DFT results

Compound	System	Method	Remark	Result
a-InGaO (In:Ga = 1:2)	O atom (bonded to 3 Ga at 1.84 to 1.93 Å), quenched, defect-free, sample ID 7	r2SCAN with semicore states	such values missed their lab check; a learned potential made the glass	oxygen-17 quadrupolar coupling C_Q 6.69 MHz
a-InGaO (In:Ga = 2:1)	O atom (bonded to 2 In and 1 Ga; 2.83 Å from the defect) at an O vacancy (charge 0; the missing O was bonded to 1 In and 2 Ga; nearest metals In at 1.8 Å, Ga at 1.8 Å, Ga at 2.7 Å, Ga at 3.0 Å and In at 3.6 Å)	r2SCAN	such values missed their lab check; a learned potential made the glass; the structure isn't a minimum in HSE06; it may ionize in a larger cell	oxygen-17 quadrupolar coupling C_Q 5.36 MHz; asymmetry parameter of the nuclear quadrupole interaction 0.40
amorphous Ga-Zn oxide (Ga:Zn = 1:2)	O atom (bonded to 1 Ga and 2 Zn; 3.88 Å from the defect) at interstitial H (charge -1; as a hydroxyl; nearest metals Zn at 2.4 Å, Zn at 2.4 Å, Ga at 2.5 Å, Zn at 2.9 Å and Zn at 3.1 Å)	HSE06 on r2SCAN geometries	such values missed their lab check; a learned potential made the glass; metals trap two of the electrons, and in HSE06 such forms are almost never as stable as charge +1; includes a lasting rearrangement of the glass	oxygen-17 quadrupolar coupling C_Q 4.29 MHz
amorphous In-Ga-Zn oxide (In:Ga:Zn = 5:1:6)	O atom (bonded to 1 In and 2 Zn; 3.06 Å from the defect) at an O vacancy with one H 2.7 Å away (charge -1; as H on metal; the missing O was bonded to 1 In, 1 Ga and 1 Zn; the metals nearest to the vacant site are Ga at 1.6 Å, Zn at 1.7 Å, In at 2.3 Å, Zn at 3.2 Å and Zn at 3.7 Å)	r2SCAN	such values missed their lab check; a learned potential made the glass; it may ionize in a larger cell; metals trap two of the electrons, and in HSE06 such forms are almost never as stable as charge +1	oxygen-17 quadrupolar coupling C_Q -2.64 MHz; asymmetry parameter of the nuclear quadrupole interaction 0.84
a-InGaO (In:Ga = 1:1)	O atom (bonded to 2 In and 1 Ga; to 2 In and 2 Ga without the defect; 2.66 Å from the defect) at an O vacancy (charge +2; the missing O was bonded to 2 In and 2 Ga; nearest metals Ga at 2.0 Å, Ga at 2.1 Å, In at 2.4 Å, In at 2.5 Å and Ga at 3.2 Å)	r2SCAN	such values missed their lab check; a learned potential made the glass	oxygen-17 quadrupolar coupling C_Q 5.43 MHz; asymmetry parameter of the nuclear quadrupole interaction 0.43
amorphous InGaZnO4 quenched at 270 K/ps	O atom (bonded to 1 In and 3 Zn; 2.68 Å from the defect) at an O vacancy with one H 2.7 Å away (charge -1; as H on metal; the missing O was bonded to 1 In, 1 Ga and 1 Zn; the metals nearest to the vacant site are In at 1.3 Å, Ga at 1.6 Å, Zn at 2.7 Å, In at 3.1 Å and Ga at 3.4 Å)	HSE06 on r2SCAN geometries	such values missed their lab check; a learned potential made the glass; metals trap two of the electrons, and in HSE06 such forms are almost never as stable as charge +1	oxygen-17 quadrupolar coupling C_Q -1.82 MHz
amorphous mixed oxide of indium, gallium and zinc in the atomic proportions 1:4:1	O atom (bonded to 2 Ga and 2 Zn; 2.94 Å from the defect) at interstitial H (charge +1; as a hydroxyl; nearest metals Zn at 2.4 Å, In at 2.7 Å, In at 2.8 Å, Zn at 2.9 Å and Ga at 3.2 Å)	LAK on r2SCAN geometries	such values missed their lab check; a learned potential made the glass	oxygen-17 quadrupolar coupling C_Q -3.30 MHz
amorphous mixed oxide of indium, gallium and zinc in the atomic proportions 2:3:1	O atom (bonded to 2 In, 1 Ga and 1 Zn; 3.07 Å from the defect) at interstitial H (charge -1; as H on metal; nearest metals In at 1.8 Å, Zn at 1.9 Å, Ga at 2.3 Å, In at 2.6 Å and In at 3.5 Å)	LAK on r2SCAN geometries	such values missed their lab check; a learned potential made the glass; usually not the lowest form at this charge; includes a lasting rearrangement of the glass	oxygen-17 quadrupolar coupling C_Q 2.76 MHz
amorphous In-Ga-Zn oxide (In:Ga:Zn = 2:1:1)	O atom (bonded to 4 In; to 3 In and 1 Ga without the defect; 2.25 Å from the defect) at an O vacancy (charge +2; the missing O was bonded to 2 In and 1 Ga; nearest metals In at 2.0 Å, In at 2.3 Å, Ga at 2.5 Å, In at 3.1 Å and In at 3.4 Å)	HSE06 on r2SCAN geometries	such values missed their lab check; a learned potential made the glass; includes a lasting rearrangement of the glass	oxygen-17 quadrupolar coupling C_Q -1.04 MHz
amorphous mixed oxide of indium, gallium and zinc in the atomic proportions 2:1:3	O atom (bonded to 1 In and 3 Zn; 3.06 Å from the defect) at interstitial H (charge -1; as a hydroxyl; nearest metals Zn at 2.2 Å, In at 2.4 Å, In at 2.6 Å, Zn at 2.7 Å and Zn at 2.8 Å)	HSE06 on r2SCAN geometries	such values missed their lab check; a learned potential made the glass; it may ionize in a larger cell; metals trap two of the electrons, and in HSE06 such forms are almost never as stable as charge +1	oxygen-17 quadrupolar coupling C_Q -3.44 MHz
amorphous mixed oxide of indium, gallium and zinc in the atomic proportions 1:3:2	O atom (bonded to 1 In and 2 Ga; 3.26 Å from the defect) at an O vacancy with one H 3.6 Å away (charge -1; as H on metal; the missing O was bonded to 1 Ga and 3 Zn; the metals nearest to the vacant site are Zn at 1.2 Å, Ga at 1.6 Å, Zn at 2.4 Å, Ga at 3.0 Å and Ga at 3.5 Å)	r2SCAN	such values missed their lab check; a learned potential made the glass; metals trap two of the electrons, and in HSE06 such forms are almost never as stable as charge +1	oxygen-17 quadrupolar coupling C_Q 5.56 MHz; asymmetry parameter of the nuclear quadrupole interaction 0.57
amorphous mixed oxide of indium, gallium and zinc in the atomic proportions 4:2:3	O atom (bonded to 4 In; 2.87 Å from the defect) at an O vacancy holding one H (charge -1; as H on metal; the missing O was bonded to 1 In, 1 Ga and 2 Zn; nearest metals Ga at 1.7 Å, Zn at 1.9 Å, Zn at 1.9 Å, In at 2.6 Å and Ga at 3.2 Å)	LAK on r2SCAN geometries	such values missed their lab check; a learned potential made the glass; metals trap two of the electrons, and in HSE06 such forms are almost never as stable as charge +1	oxygen-17 quadrupolar coupling C_Q -2.00 MHz
a-GaZnO (Ga:Zn = 5:1)	O atom (bonded to 2 Ga and 2 Zn; 3.56 Å from the defect) at interstitial H (charge +1; as a hydroxyl; nearest metals Ga at 2.4 Å, Zn at 2.6 Å, Ga at 2.6 Å, Zn at 3.1 Å and Ga at 3.1 Å)	HSE06 on r2SCAN geometries	such values missed their lab check; a learned potential made the glass; includes a lasting rearrangement of the glass; the sign means little, as η is near 1	oxygen-17 quadrupolar coupling C_Q 3.37 MHz
amorphous mixed oxide of indium, gallium and zinc in the atomic proportions 2:1:2	O atom (bonded to 2 In and 2 Zn; 3.15 Å from the defect) at an O vacancy (charge +2; the missing O was bonded to 3 In; nearest metals In at 2.3 Å, In at 2.4 Å, In at 2.5 Å, Zn at 3.2 Å and In at 3.4 Å)	HSE06 on r2SCAN geometries	such values missed their lab check; a learned potential made the glass; includes a lasting rearrangement of the glass	oxygen-17 quadrupolar coupling C_Q 2.28 MHz
amorphous In-Ga oxide (In:Ga = 3:1)	O atom (bonded to 4 In; 3.87 Å from the defect) at interstitial H (charge -1; as a hydroxyl; nearest metals In at 2.6 Å, In at 2.6 Å, In at 3.0 Å, In at 3.0 Å and Ga at 3.2 Å)	LAK on r2SCAN geometries	such values missed their lab check; a learned potential made the glass; it may ionize in a larger cell; metals trap two of the electrons, and in HSE06 such forms are almost never as stable as charge +1; includes a lasting rearrangement of the glass	oxygen-17 quadrupolar coupling C_Q -2.48 MHz
a-GaZnO (Ga:Zn = 1:1)	O atom (bonded to 1 Ga and 3 Zn; 2.73 Å from the defect) at interstitial H (charge -1; as H on metal; nearest metals Zn at 1.7 Å, Zn at 1.7 Å, Ga at 3.1 Å, Ga at 3.2 Å and Ga at 3.4 Å)	r2SCAN	such values missed their lab check; a learned potential made the glass; usually not the lowest form at this charge; the sign means little, as η is near 1	oxygen-17 quadrupolar coupling C_Q -2.00 MHz; asymmetry parameter of the nuclear quadrupole interaction 0.91
a-InZnO (In:Zn = 1:3)	O atom (bonded to 1 In and 3 Zn; 3.65 Å from the defect) at an O vacancy (charge +2; the missing O was bonded to 1 In and 3 Zn; nearest metals Zn at 2.1 Å, Zn at 2.1 Å, In at 2.5 Å, Zn at 2.8 Å and In at 3.3 Å)	HSE06 on r2SCAN geometries	such values missed their lab check; a learned potential made the glass	oxygen-17 quadrupolar coupling C_Q -2.77 MHz
a-InZnO (In:Zn = 2:1)	O atom (bonded to 4 In at 2.14 to 2.26 Å), quenched, defect-free, sample ID 8	r2SCAN with semicore states	such values missed their lab check; a learned potential made the glass	oxygen-17 quadrupolar coupling C_Q 1.62 MHz
a-InZnO (In:Zn = 5:1)	O atom (bonded to 3 In and 1 Zn; 3.93 Å from the defect) at interstitial H (charge -1; as a hydroxyl; nearest metals Zn at 2.5 Å, In at 2.6 Å, In at 2.9 Å, In at 2.9 Å and In at 3.0 Å)	HSE06 on r2SCAN geometries	such values missed their lab check; a learned potential made the glass; it may ionize in a larger cell; metals trap two of the electrons, and in HSE06 such forms are almost never as stable as charge +1	oxygen-17 quadrupolar coupling C_Q 2.80 MHz
amorphous In-Ga-Zn oxide (In:Ga:Zn = 3:2:1)	O atom (bonded to 2 In and 2 Ga; 3.49 Å from the defect) at an O vacancy with one H 2.0 Å away (charge -1; as H on metal; the missing O was bonded to 3 In and 1 Ga; the metals nearest to the vacant site are Ga at 1.8 Å, In at 1.8 Å, In at 2.2 Å, In at 2.4 Å and Ga at 3.8 Å)	LAK on r2SCAN geometries	such values missed their lab check; a learned potential made the glass; it may ionize in a larger cell; metals trap two of the electrons, and in HSE06 such forms are almost never as stable as charge +1	oxygen-17 quadrupolar coupling C_Q 3.08 MHz
amorphous In-Zn oxide (In:Zn = 1:5)	O atom (bonded to 2 In and 3 Zn; 3.66 Å from the defect) at interstitial H (charge -1; as a hydroxyl; nearest metals Zn at 2.5 Å, Zn at 2.5 Å, Zn at 2.6 Å, Zn at 2.7 Å and In at 2.9 Å)	HSE06 on r2SCAN geometries	such values missed their lab check; a learned potential made the glass; it may ionize in a larger cell; metals trap two of the electrons, and in HSE06 such forms are almost never as stable as charge +1; includes a lasting rearrangement of the glass	oxygen-17 quadrupolar coupling C_Q -0.97 MHz
amorphous In-Ga-Zn oxide (In:Ga:Zn = 1:3:6)	O atom (bonded to 1 In, 1 Ga and 2 Zn; 3.32 Å from the defect) at an O vacancy (charge 0; the missing O was bonded to 1 Ga and 3 Zn; nearest metals Zn at 1.4 Å, Ga at 1.6 Å, Zn at 2.4 Å, Zn at 2.6 Å and Zn at 3.3 Å)	LAK on r2SCAN geometries	such values missed their lab check; a learned potential made the glass; includes a lasting rearrangement of the glass	oxygen-17 quadrupolar coupling C_Q 1.59 MHz
a-GaZnO (Ga:Zn = 2:1)	O atom (bonded to 2 Ga and 2 Zn; 3.39 Å from the defect) at an O vacancy (charge +2; the missing O was bonded to 2 Ga and 1 Zn; nearest metals Ga at 1.9 Å, Ga at 2.1 Å, Zn at 2.5 Å, Ga at 3.4 Å and Ga at 3.5 Å)	r2SCAN	such values missed their lab check; a learned potential made the glass	oxygen-17 quadrupolar coupling C_Q 1.11 MHz; asymmetry parameter of the nuclear quadrupole interaction 0.53
a-InGaO (In:Ga = 1:5)	O atom (bonded to 1 In and 2 Ga at 1.83 to 2.34 Å), quenched, defect-free, sample ID 3	r2SCAN with semicore states	such values missed their lab check; a learned potential made the glass	oxygen-17 quadrupolar coupling C_Q 5.70 MHz
amorphous Ga-Zn oxide (Ga:Zn = 1:5)	O atom (neighbours Ga at 1.83 Å (which has 4 O), Zn at 2.04 Å (4 O), Zn at 2.08 Å (4 O), Zn at 2.23 Å (5 O); 3.88 Å from the defect) at an O vacancy (charge +2; the missing O was bonded to 4 Zn; nearest metals Zn at 1.6 Å, Zn at 1.9 Å, Zn at 2.2 Å, Zn at 2.5 Å and Zn at 3.1 Å)	LAK on r2SCAN geometries	such values missed their lab check; a learned potential made the glass; includes a lasting rearrangement of the glass; the sign means little, as η is near 1	oxygen-17 quadrupolar coupling C_Q 2.60 MHz; asymmetry parameter of the nuclear quadrupole interaction 0.99
amorphous mixed oxide of indium, gallium and zinc in the atomic proportions 1:1:2	O atom (bonded to 1 In and 2 Ga at 1.84 to 2.11 Å), quenched, defect-free, sample ID 7	r2SCAN with semicore states	such values missed their lab check; a learned potential made the glass	oxygen-17 quadrupolar coupling C_Q 5.92 MHz
amorphous mixed oxide of indium, gallium and zinc in the atomic proportions 4:1:1	O atom (bonded to 3 In and 1 Ga; 2.87 Å from the defect) at an O vacancy (charge +2; the missing O was bonded to 3 In and 1 Ga; nearest metals Ga at 2.3 Å, In at 2.6 Å, In at 2.6 Å, In at 2.6 Å and Zn at 2.7 Å)	r2SCAN	such values missed their lab check; a learned potential made the glass; the sign means little, as η is near 1	oxygen-17 quadrupolar coupling C_Q -1.60 MHz; asymmetry parameter of the nuclear quadrupole interaction 0.92
amorphous mixed oxide of indium, gallium and zinc in the atomic proportions 1:2:1	O atom (bonded to 1 In, 1 Ga and 1 Zn at 1.85 to 2.18 Å), quenched, defect-free, sample ID 8	r2SCAN with semicore states	such values missed their lab check; a learned potential made the glass	oxygen-17 quadrupolar coupling C_Q 6.09 MHz
amorphous mixed oxide of indium, gallium and zinc in the atomic proportions 3:1:1	O atom (bonded to 3 In and 1 Zn; 3.41 Å from the defect) at interstitial H (charge +1; as a hydroxyl; nearest metals In at 2.5 Å, Ga at 2.6 Å, Zn at 2.6 Å, In at 2.6 Å and In at 2.7 Å)	LAK on r2SCAN geometries	such values missed their lab check; a learned potential made the glass	oxygen-17 quadrupolar coupling C_Q 2.59 MHz
amorphous In-Ga-Zn oxide (In:Ga:Zn = 3:1:2)	O atom (bonded to 3 In and 1 Ga; 2.78 Å from the defect) at an O vacancy holding two H (charge 0; as two H on metals; the missing O was bonded to 2 In, 1 Ga and 1 Zn; nearest metals In at 2.0 Å, In at 2.2 Å, Ga at 2.3 Å, Zn at 2.8 Å and Ga at 3.3 Å)	r2SCAN	such values missed their lab check; a learned potential made the glass; includes a lasting rearrangement of the glass	oxygen-17 quadrupolar coupling C_Q -2.85 MHz; asymmetry parameter of the nuclear quadrupole interaction 0.21
amorphous Ga2O3	O atom (bonded to 3 Ga; 3.03 Å from the defect) at interstitial H (charge -1; as H on metal; nearest metals Ga at 1.6 Å, Ga at 1.8 Å, Ga at 3.3 Å, Ga at 3.3 Å and Ga at 3.4 Å)	LAK on r2SCAN geometries	such values missed their lab check; a learned potential made the glass; usually not the lowest form at this charge	oxygen-17 quadrupolar coupling C_Q 4.36 MHz